We ran r2SCAN+rVV10 on a surface Al atom (bonded to F and 3 O; 1.6 Å below the adsorbate-free surface's top heavy atom) beside intact adsorbed ClF3 on F-terminated amorphous Al2O3 (7.2 F nm⁻²) (coverage 0.90 per nm²) (remark: one small patch, and a learned potential made the glass; the surface is metastable, as it has a lower form; partly dissociated, with a bond stretched by over 18%; a bond of the surface opens) and found that its bond length Al-F is 1.65 Å, its shortest bond length Al-O is 1.77 Å and its longest bond length Al-O is 1.85 Å.
We ran B2GP-PLYP-D3(BJ)//ωB97X-D3(BJ) on gaseous SiH2FCl (name: chlorofluorosilane) (remark: the ion is at best metastable) and found that its adiabatic electron affinity is -0.23 eV.
When the reaction Zr(N(CH3)2)2* → Zr(N(CH3)2)* + N(CH3)2* on Si-terminated ZrSi2(021) (axes c < a < b) is calculated with harmonic transition-state theory on optB88-vdW//rev-vdW-DF2 (remark: the same calculation in rev-vdW-DF2 missed its lab check on barriers), the log10 of the forward rate constant in s⁻¹ (200 °C) is 3.9, the log10 of the forward rate constant in s⁻¹ (300 °C) is 5.6, the log10 of the forward rate constant in s⁻¹ (400 °C) is 6.7 and the log10 of the backward rate constant in s⁻¹ (300 °C, per site at unit coverages) is 2.2.
When an In atom (with a share of the trapped electrons; neighbours O at 2.14, 2.17, 2.19 and 2.54 Å; nearest metal Ga at 2.62 Å; 1.91 Å from the defect) at an O vacancy (charge 0; the missing O was bonded to 2 In and 1 Ga; nearest metals Ga at 1.9 Å, In at 1.9 Å, In at 2.4 Å, Zn at 3.3 Å and Zn at 3.4 Å) in InGaZnO4 (amorphous, low density, 4.75 g/cm³) is calculated with r²SCAN (remark: not checked against measurements; a learned potential made the glass; the structure isn't a minimum in HSE06; with the core hole its sign may differ), the initial-state In 1s binding-energy shift (relative to its element's mean in the defect-free film) is 0.62 eV and the initial-state In 1s binding-energy shift (relative to the same atom without the defect) is 0.27 eV.
When splitting of Ru(CH3)Cl(CO)3* into co-products RuCl(CO)3* and CH3* on the (0001) face of ruthenium is calculated with harmonic transition-state theory on RPBE//rev-vdW-DF2 (remark: no saddle, as the path falls straight to the products), the log10 of the forward rate constant in s⁻¹ (200 °C) is 10.3, the log10 of the forward rate constant in s⁻¹ (300 °C) is 10.6, the log10 of the forward rate constant in s⁻¹ (400 °C) is 10.9 and the log10 of the backward rate constant in s⁻¹ (300 °C, per site at unit coverages) is 5.4.
When a free pair of neutral vanadium and chromium atoms (lowest electronic state found, relative to the separate atoms) is calculated with scalar-relativistic ωB97M-V (remark: not checked against measurements), the interaction energy (1.8 Å apart) is -0.241 eV.
When hydrolytic cleavage of the germanium–oxygen bond of the GeO2 model compound Ge(OGeH3)(OH)2-OGeH3 by H2O in an aqueous medium (3 further explicit waters, in pure water, an alternative to the lowest path found, associative path) is calculated with PBE0-D3(BJ)/SMD//B3LYP-D4 (remark: this method missed its lab check), the Gibbs energy barrier at 25 °C (largest rise from the reactants or any minimum reached first) is 62.7 kJ/mol.
We ran transition-state theory on ωB97M-V//r2SCAN+rVV10 on the reaction MoOF3* + H2 → MoHF3(OH)* on methyl-terminated amorphous SiO2 (model SiOCH, 2.8 Si-CH3 nm⁻² and 1.4 OH nm⁻²) with MoOF4 chemisorbed via O-H* + MoOF4 → O-MoOF3* + HF (1.45 nm² cell, gas at 10 Pa) (remark: not checked against measurements; one patch of a glass that a learned potential made; the adsorbed and transition states count from slightly different forms of the surface; the reference surface relaxed to a lower form; the slab may have a lower form; with estimated vibrations) and found that its log10 of the rate constant of the reaction from the adsorbed state in s⁻¹ (250 °C) is -10.9.
We ran PBE0-D3(BJ) on gaseous CH3C(O)CHCCH2 and found that its dipole moment is 3.70 D, its HOMO energy is -7.28 eV, its calculated HOMO-LUMO gap is 5.81 eV, its zero-point energy is 245.6 kJ/mol and its standard entropy at 298 K is 337 J/(mol K).
We ran HSE on interstitial O near the a-Al2O3/a-InGa3Zn2O8 interface (6.4 Å into the amorphous InGa3Zn2O8 from interface 2, bonded to 1 O at charge +2, bonded to 1 Ga + 2 In + 1 Zn at charge -2) (remark: one site in one model; the defect moves or rebonds away from this site; this method missed its lab check) and found that its effective correlation energy U (charge +1) is 0.20 eV, its effective correlation energy U (charge 0) is 1.09 eV and its effective correlation energy U (charge -1) is -1.20 eV.
When gaseous PbBr2 (name: lead dibromide) is calculated with ωB97X-D3(BJ), the zero-point energy is 0.033 eV.
When the gas-phase abstraction Ir(EtCp)(cod) + H → Ir(cyclo[C(CH2CH2)CHCHCHCH])(cod) + H2 (cod: 1,5-cyclooctadiene) is calculated with ωB97X-D3(BJ), the activation entropy at 298 K and 1 bar (from separated reactants, doublet path) is -98.3 J/(mol K) and the zero-point contribution to the activation enthalpy (from separated reactants, doublet path) is -6.4 kJ/mol.
We ran r²SCAN on C on Si's site near the interface of SiO2 on the polar faces of 4H-SiC (3.2 Å into the 4H-SiC from interface 1, the Si face, (0001), of 4H-SiC against SiO2, at a site bonded to 4 C, Fermi level at the VBM of 4H-SiC, against graphite and Si) (remark: one site in one model; not checked against measurements) and found that its formation energy (charge +1) is 4.69 eV, its formation energy (charge 0) is 4.19 eV and its formation energy (charge -1) is 6.97 eV.
We ran transition-state theory on r2SCAN+rVV10 on one HCl molecule in amorphous SiOC (9 at.% C, no H, modeled as Si42C10O64) (at one cell's bottleneck, in a ring of 10 Si, 1 C and 9 O atoms, centred 2.32 Å from the nearest atom of the undisturbed glass, closest contact H to O 1.65 Å) (remark: not checked against measurements; the glass is a bond-switching model; may hold only below about 10^4 Pa; for the intact gas, which may also react with the glass; the top is approximate, as no saddle converged; uncertain by an order of magnitude or more; a real film may be far more permeable) and found that its log10 of the permeability in mol/(m s Pa) (that cell's, dilute gas, 25 °C) is -27.5.
We ran r2SCAN with HSE06 band edges on tantalum replacing silicon (Ta_Si) in alpha-Si3N4 in P31c, #159 (on the 6c site with 4 N neighbours at a mean 1.74 Å) (remark: such peaks were too low in GaN; this method missed its lab check on levels) and found that its emission peak if radiative (hole capture at charge 0) is 2.88 eV.
We ran B3LYP-D4/C-PCM with no outer waters on [MoCl6]⁻(aq) (octahedral, doublet) and found that its zero-point energy is 18.0 kJ/mol, its harmonic wavenumber of the symmetric stretch of the bonds to Mo is 354 cm-1 and its coordination number of Mo is 6.
We ran ωB97M-V//PBE0-D3(BJ) on the gas-phase reaction TiCp2Cl2 + H2O → TiCpCl2(OH) + CpH (remark: not checked against measurements) and found that its reaction enthalpy at 298 K is -4.4 kJ/mol, its Gibbs energy of reaction at 298 K and 1 bar is -22 kJ/mol, its Gibbs energy of reaction at 500 K and 1 bar is -34 kJ/mol and its Gibbs energy of reaction at 700 K and 1 bar is -46 kJ/mol.
We ran B3LYP-D4/C-PCM with no outer waters on the aqueous species WO2(C4H3O6)(OH)(H2O)²⁻ (distorted octahedral, singlet, ligand bound by 1 alcohol O and 1 carboxyl O, protonated at alcohol O; ligand, in any protonation state: L-tartrate) and found that its bond length from W to the ligand's alcohol O is 1.958 Å, its bond length from W to the ligand's carboxyl O is 2.186 Å, its shortest bond length from W to oxo is 1.742 Å, its longest bond length from W to oxo is 1.753 Å, its bond length from W to hydroxide is 1.942 Å and its bond length from W to water is 2.406 Å.
We ran r2SCAN+rVV10 on an interstitial tantalum atom (Ta_i) in rhombohedral Sb2Te3 in R-3m, #166 and found that its distance from the Ta atom to its nearest neighbour, Te (charge +3) is 2.66 Å, its distance from the Ta atom to its nearest neighbour, Te (charge +2) is 2.72 Å, its distance from the Ta atom to its nearest neighbour, Sb (charge 0) is 2.71 Å and its distance from the Ta atom to its nearest neighbour, Te (charge -1) is 2.67 Å.
We ran r2SCAN on rescaled PBEsol geometries on an isolated 1 nm thick (110) slab of CoAl in Pm-3m, #221 (5 atomic layers, 300 K, current along [1-10]) (remark: not checked against measurements) and found that its ballistic conductance per width (Fermi level shifted by -0.2 eV) is 7.54 G₀/nm, its ballistic conductance per width (Fermi level shifted by -0.1 eV) is 7.69 G₀/nm, its ballistic conductance per width (Fermi level shifted by +0.1 eV) is 5.01 G₀/nm and its ballistic conductance per width (Fermi level shifted by +0.2 eV) is 5.49 G₀/nm.
We ran r2SCAN+rVV10 on a freestanding Ga2O3 membrane with (-201) faces and 6 cation layers, taken from the β polymorph (C2/m) (indexed on a 12.2 × 3.0 × 5.8 Å cell, 2×1 cell, with 1 × (3 O replaced by 2 N) on each face per 45 Å² cell) (remark: not checked against measurements) and found that its effective coordination number in cation layer 1 (counted from the surface, mean of both faces) is 4.3, its effective coordination number in cation layer 2 (counted from the surface, mean of both faces) is 4.2 and its effective coordination number in cation layer 3 (counted from the surface, mean of both faces) is 4.9.
When Ni(111) with adsorbed H2O is calculated with detailed balance with unit sticking on rev-vdW-DF2 (remark: this method missed its lab check on binding energies), the log10 of the desorption rate constant in s⁻¹ (200 °C) is 10.6, the log10 of the desorption rate constant in s⁻¹ (300 °C) is 11.2 and the log10 of the desorption rate constant in s⁻¹ (400 °C) is 11.6.
When an Al dangling bond bonded to three N, close to the interface of Si3N4 on polar Al0.25Ga0.75N faces (0.7 Å into the Al0.25Ga0.75N from interface 1, the metal face, (0001), of Al0.25Ga0.75N against Si3N4) is calculated with HSE (remark: one site in one model), the net spin moment (charge state -1) is 0.00 μB, the length of the Al atom's shortest bond, to N (charge state -1) is 1.983 Å and the intrinsic atomic orbital (IAO) charge of the Al atom (charge state -1) is 0.45 e.
We ran ωB97X-D3(BJ) on gaseous GeMe(NH2)3⁺ (doublet, cation of: triamino(methyl)germane) and found that its zero-point energy is 3.079 eV.